TiSHCl [R3m], +1.6% biaxial strain in the (0001) plane, other dimensions held by TM → harmonic mean of the directional hole effective masses 1.111 m_e
Sr2CoZnO2Te2 [P3m1] by PBEsol+SOC → magnetic moment 0.34 μ_B/atom
Hg5Se2Te3 [Immm] by PET-OMat-S (machine-learned potential) → formation energy per atom -0.01 eV per atom
tetragonal ordered Sr0.5Ca0.5MgCu2 [P4/mmm, No. 123], under uniaxial strain of +2% in the [100] direction by PET-OMAD-S (machine-learned potential) → cell volume per atom 19.3 A^3/atom
Hg3Zn5S6Te2 [P3m1] by DFT-PBEsol (remark: without LO-TO splitting) → maximum zone-center phonon frequency (no LO-TO splitting) 327 1/cm
trigonal Ag3Au3In5Pd [P3m1, No. 156], using the PdNi3Au3In5 cell parameters by DFT-r2SCAN → calculated bandgap 0.00 eV
trigonal S8SnVW2 [P3m1, No. 156] by DFT (LDA) → average DOS within approximately ±0.4 eV of the Fermi level 0.427 states/eV per atom, spin polarisation in the vicinity of the Fermi level 9.98 %, largest local spin magnetic moment μ_spin 0.704 μ_B
tetragonal Ga8RuU2 [P4/mmm, No. 123], under uniaxial strain of +0.8% in the [001] direction by mBEEF (remark: not the ground state; doubtful) → magnetic moment 0.41 μ_B/atom
K2CAs2 [C2/m] by DFT-PBEsol → formation energy per atom 0.09 eV per atom
trigonal AuBiPb [P3m1, No. 156], biaxially strained by +2% in the (0001) plane by rSCAN → cell volume per atom 29.9 A^3/atom
hexagonal Mo2Ta [P63/mmc, No. 194] by DFT-r2SCAN → formation energy per atom 0.07 eV per atom
rhombohedral O2Sc4Se [R-3m, No. 166] by SevenNet-0 (machine-learned potential) (remark: doubtful: it relaxed to a cell whose proportions differ from the given one's by over 8%; without LO-TO splitting) → maximum zone-center phonon frequency (no LO-TO splitting) 401 1/cm
NaCdAsO4 [I-4] by RPA@r2SCAN (remark: doubtful: it includes the strain energy of another functional's geometry) → formation energy per atom -1.59 eV per atom
Mg2SnSiAs4 [I-42m] by PET-MAD-S 1.6 (machine-learned potential) → elastic stiffness constant C44 34.40 GPa, polycrystalline Poisson's ratio ν (Hill average) 0.292, longitudinal sound speed in the polycrystalline material 4.761 km/s, polycrystalline transverse sound velocity 2.581 km/s, θD from the mean sound velocity 291.3 K
orthorhombic IrNiPd4 [Amm2, No. 38], biaxially strained by -1.5% in the (001) plane by DFT-r2SCAN (remark: doubtful: the run may have ended in a false, metastable or unconverged electronic or spin state) → magnetic moment 0.53 μ_B/atom
tetragonal In4IrPt3Sr2 [P-4m2, No. 115], at 6 GPa by r2SCAN+D3(BJ)+SOC (remark: doubtful) → average DOS within approximately ±0.2 eV of the Fermi level 0.488 states/eV per atom